Computed values

At the RPBE level, a single Rh adatom on Ir(111) (unreacted with the surface) (remark: the same calculation in r2SCAN+rVV10 missed its lab check) shows an energy gain on adsorption of an isolated atom, E(slab) + E(free atom) − E(adatom/slab) of 3.97 eV.